First-principles data

Within HSE06 hybrid DFT, the (110) surface of WMoSi2 in P4mm (13.4 Å film) is found to have a density of states within about 0.2 eV of the Fermi level of 0.319 states/eV per atom.